monoclinic HfO2, complex of Y replacing Hf and H at an interstitial site, charge 0, C1 symmetry, atom: the defect's H, with 1 O, 1 Hf and 1 Y as neighbours
functional: r2SCAN meta-GGA
H···A distance (A = nearest acceptor faced by O–H, here O): 1.9 Å
donor–acceptor distance d(O···O) for the closest acceptor faced by O–H: 2.56 Å
∠O–H···O (nearest acceptor faced by O–H): 123 degrees

low-density a-InGaZnO4 model with ρ = 4.75 g·cm⁻³, In atom (bonded to 5 O; 2.61 Å from the defect) at interstitial H (charge -1; as a hydroxyl; nearest metals Ga at 2.4 Å, In at 2.5 Å, In at 2.6 Å, In at 2.8 Å and Ga at 3.0 Å)
functional: HSE06 on r2SCAN geometries
remark: such values missed their lab check, which had only other elements; a learned potential made the glass; it may ionize in a larger cell; metals trap two of the electrons, and in HSE06 such forms are almost never as stable as charge +1
¹¹⁵In NMR quadrupolar coupling parameter C_Q: -186 MHz

RhSi [Pnma], W replacing Si
functional: LAK + defect scattering theory
remark: not checked against measurements; only the initial slope, as a whole at.% may add far less; may not be converged with the cell's size
average residual resistivity per at.% over crystal directions, dilute limit: 162 μΩ cm per at.%

Hf0.5Zr0.5O2 (polar orthorhombic Pca2₁) doped with Cr on 6.25% of the cation sublattice and charge-balanced by vacancies on 1.56% of O sites, cell and ions relaxed to zero stress, single Hf15Zr15Cr2O63 SQS cell
functional: DFT-LDA
remark: not checked against measurements
⟨ε∞⟩: 5.45

clean surface of Al2O3 in the amorphous phase, surface O atom (bonded to 2 Al, and to Hf of the adsorbate; 0.2 Å above the adsorbate-free surface's top heavy atom; one of 2 alike) beside intact adsorbed HfCl4, adsorbate coverage of 0.90 per nm²
functional: PBEsol ΔSCF on r2SCAN+rVV10 geometries
remark: its lab check passed, but had no case like this; one small patch, and a learned potential made the glass; at best metastable, as a reacted form is lower
binding energy Eb of the oxygen 1s level with respect to the vacuum level of the surface without adsorbates (calibrated to one measured line): 536.82 eV
O 1s CLS relative to the substrate component: -0.07 eV

3C-SiC [F-43m], B on Si's site, in its lowest form at each charge
functional: HSE06 hybrid DFT
remark: not checked against measurements
defect level E(0/-1) − Ev, hydrostatic strain with ΔV/V₀ = -1.5%: 0.342 eV
defect level E(0/-1) − Ev, hydrostatic strain with ΔV/V₀ = +1.5%: 0.431 eV
ε(0/-1) − E_VBM at -2% (001) biaxial strain, lowest-energy orientation: 0.250 eV
ε(0/-1) − E_VBM at +2% (001) biaxial strain, lowest-energy orientation: 0.333 eV
Fermi level above EV at which the stable charge state changes between 0 and -1, for the lowest-energy defect orientation at -1% strain under uniaxial stress along [110]: 0.314 eV
Fermi level above EV at which the stable charge state changes between 0 and -1, for the lowest-energy defect orientation at +1% strain under uniaxial stress along [110]: 0.392 eV

methylated a-SiO2 (SiOCH model) with 2.8 Si-CH3 and 1.4 OH per nm², reaction triazole → C2H2N3* + H* (by N-H scission, opening one of the surface's Si-O bonds; triazole = 1,2,4-triazole), 1.45 nm² supercell
functional: r2SCAN+rVV10
remark: one patch of a glass that a learned potential made; the slab may have a lower form
product-state length of the newly formed H–O bond: 1.01 Å
product-state length of the newly formed N–Si bond: 1.81 Å

bare Ru(0001) surface, reaction Hf(NMe2)4 → Hf(NMe2)3* + NMe2* (Hf(NMe2)4 = tetrakis(dimethylamido)hafnium) at a full inhibitor layer of benzaldehyde (bound by benzaldehyde → C7H5O* + ½ H2; 2.5 per nm²), in-plane cell area 1.57 nm², pressure of the gas 10 Pa
functional: transition-state theory on optB88-vdW//r2SCAN+rVV10
remark: not checked against measurements; an unconfirmed saddle; the inhibitors move aside, over an unknown barrier; with estimated vibrations
log10 of the rate constant from the adsorbed state in s⁻¹ at 250 °C: -10.7

MoCl on C-precovered Mo(110) (5.3 C/nm²), surface cell area 1.12 nm²
functional: optB88-vdW//rev-vdW-DF2
remark: the same calculation in rev-vdW-DF2 missed its lab check on clean surfaces; the surface itself rearranges; the layer rearranges into a higher form than its reference, and a lower one may exist; the layer has a lower arrangement that the search missed
ΔEf (vs. Mo(s), HCl(g), H2(g)): -2.05 eV
adsorption energy difference from the bare surface (positive if weaker): -1.19 eV

Rh(CH2CHCH2)(ads) on Rh(211)
functional: rev-vdW-DF2
minimum Rh-Rh bond length between adsorbate and surface: 2.53 Å
d_min(C–Rh), adsorbate C to surface Rh: 2.10 Å
max. C-H bond length (adsorbate): 1.13 Å
longest C-C bond length in the adsorbate: 1.45 Å
intra-adsorbate Rh–C bond length: 2.35 Å

free-standing (001) slab of polar orthorhombic (Pca21) ZrO2 with 6 cation layers, ε_biaxial = -3%, 1 OH⁻(ads) on P+ and 1 H⁺(ads) on P− per cell of area 25 Å², polar axis ∥ [001]
functional: PBEsol on r2SCAN+rVV10 geometries
remark: not checked against measurements; rough, as the bare film leaves this phase
H2O adsorption energy per pair of charges placed on the faces, relative to the clean slab (negative if exothermic): -0.445 eV

a-InGaZnO (In:Ga:Zn = 4:1:1), In atom (bonded to 5 O; to 6 O without the defect; 2.65 Å from the defect) at an O vacancy holding one H (charge +1; as H on metal; the missing O was bonded to 3 In and 1 Ga; nearest metals In at 2.1 Å, Ga at 2.2 Å, In at 2.3 Å, In at 2.7 Å and Zn at 3.0 Å)
functional: r2SCAN meta-GGA
remark: not checked against measurements; a learned potential made the glass; without the cell's charged background, about 0.2 eV higher per unit of positive charge; with the core hole its sign may differ
initial-state chemical shift of the In 1s binding energy from its mean in the defect-free film: 0.29 eV
initial-state contribution to the In 1s binding energy shift, referenced to the same atom with no defect present: 0.10 eV